First-principles data

Compound & Symmetry & Case & Theory & Result & expt. \\
\hline
TiMgLaN3 & Pnma, orthorhombic & - & r²SCAN & D_calc 4.72 g/cm³; energy above the lowest-energy combination of other phases 190 meV per atom; atomization energy per atom 5.48 eV/atom & - \\
Sc2S5 & P-1 & - & r2SCAN+rVV10 & D_calc 2.59 g/cm³; energy above the lowest-energy combination of other phases 173 meV per atom; atomization energy per atom 4.81 eV/atom & - \\
rock-salt calcium monoselenide & Fm-3m, cubic & - & r²SCAN & D_calc 3.78 g/cm³; atomization energy per atom 4.63 eV/atom & density = 3.8 g/cm³, cohesive energy = 776 kJ/mol (heats of formation) \\
CdI2-type cobalt(IV) oxide & - & - & r2SCAN+U+rVV10 & D_calc 5.11 g/cm³ & - \\
GeSi2Se6 & Fdd2, orthorhombic & - & r2SCAN+rVV10 & D_calc 4.27 g/cm³; energy above the lowest-energy combination of other phases 1 meV per atom; atomization energy per atom 3.76 eV/atom & - \\
Nb3N4 & C2/m, monoclinic & spin-unpolarized & r²SCAN & D_calc 6.86 g/cm³; atomization energy per atom 6.66 eV/atom; total DOS at the Fermi energy 0.216 per eV per atom & - \\
Bi4Sn3Ba3 & R3m, rhombohedral & - & r²SCAN & D_calc 5.96 g/cm³; energy above the lowest-energy combination of other phases 191 meV per atom; atomization energy per atom 3.00 eV/atom & - \\
MoFe2O6 & R3m, rhombohedral & - & r²SCAN & D_calc 4.14 g/cm³; energy above the lowest-energy combination of other phases 99 meV per atom; atomization energy per atom 5.32 eV/atom & - \\
Sn2WTi & P-3m1, trigonal & - & r²SCAN & D_calc 8.20 g/cm³; energy above the lowest-energy combination of other phases 107 meV per atom; atomization energy per atom 4.88 eV/atom; total DOS at the Fermi energy 0.33 per eV per atom & - \\
W2CuSn & Pm & - & r²SCAN & D_calc 12.44 g/cm³; energy above the lowest-energy combination of other phases 85 meV per atom; atomization energy per atom 5.69 eV/atom; total DOS at the Fermi energy 0.30 per eV per atom & - \\
GaV & P4/mmm, tetragonal & - & r²SCAN & D_calc 6.98 g/cm³; atomization energy per atom 4.06 eV/atom; total DOS at the Fermi energy 0.504 per eV per atom & - \\
VSbF8 & P2_1/c, monoclinic & - & r2SCAN+rVV10 & D_calc 3.91 g/cm³; energy above the lowest-energy combination of other phases 45 meV per atom; atomization energy per atom 4.26 eV/atom & - \\